fluoro-tremolite Ca<sub>2</sub>Mg<sub>5</sub>Si<sub>8</sub>O<sub>22</sub>F<sub>2</sub>; r2SCAN meta-GGA; electron density of states mass: 0.48 m_e; effective density of conduction states at 300 K: 8.3e+18 per cm³; distance to the next conduction band: 1.51 eV; hole mass: 4.4 m_e; hole density of states mass: 6.3 m_e; effective density of valence states at 300 K: 4e+20 per cm³
triclinic HgGa<sub>2</sub>Se<sub>3</sub>S (P1); r²SCAN+rVV10; electron density of states mass: 0.16 m_e; effective density of conduction states at 300 K: 1.7e+18 per cm³; distance to the next conduction band: 1.58 eV; hole mass: 0.76 m_e; hole density of states mass: 1.0 m_e; effective density of valence states at 300 K: 2.6e+19 per cm³
trigonal Sr<sub>9</sub>H<sub>14</sub>O<sub>2</sub> (P-3); r2SCAN meta-GGA; electron density of states mass: 2.5 m_e; effective density of conduction states at 300 K: 9.9e+19 per cm³; distance to the next conduction band: 0.14 eV; hole mass: 2.9 m_e; hole density of states mass: 2.5 m_e; effective density of valence states at 300 K: 9.9e+19 per cm³
tetragonal Cs<sub>3</sub>Np<sub>2</sub>OCl<sub>10</sub> (I4/mmm); r²SCAN+rVV10; electron density of states mass: 14 m_e; effective density of conduction states at 300 K: 1.3e+21 per cm³; distance to the next conduction band of its spin: 0.95 eV; hole density of states mass: 15 m_e; effective density of valence states at 300 K: 1.5e+21 per cm³; distance to the next valence band of its spin: 0.09 eV
Cs2RbAlSb2 (Ibam); r²SCAN+rVV10; electron density of states mass: 0.20 m_e; effective density of conduction states at 300 K: 2.3e+18 per cm³; distance to the next conduction band: 0.39 eV; hole mass: 0.89 m_e; hole density of states mass: 1.6 m_e; effective density of valence states at 300 K: 4.9e+19 per cm³
trigonal rubidium mercury chromium fluoride (RbHgCrF<sub>6</sub>) (P312); r²SCAN+U; electron density of states mass: 1.0 m_e; effective density of conduction states at 300 K: 2.5e+19 per cm³; distance to the next conduction band of its spin: 0.53 eV; hole density of states mass: 24 m_e; effective density of valence states at 300 K: 3e+21 per cm³; distance to the next valence band of its spin: 0.03 eV
NpBr4 (P2/c); r²SCAN+rVV10; electron density of states mass: 4.1 m_e; effective density of conduction states at 300 K: 2.1e+20 per cm³; distance to the next conduction band of its spin: 0.05 eV; distance to the conduction bottom of the other spin: 0.91 eV; hole mass: 4.6 m_e; hole density of states mass: 2.6 m_e
monoclinic Ag<sub>2</sub>As<sub>2</sub>O<sub>7</sub> (C2/c); r2SCAN meta-GGA; electron density of states mass: 6.7 m_e; effective density of conduction states at 300 K: 4.4e+20 per cm³; distance to the next conduction band of its spin: 0.00 eV; hole mass: 3.5 m_e; hole density of states mass: 11 m_e; effective density of valence states at 300 K: 9.2e+20 per cm³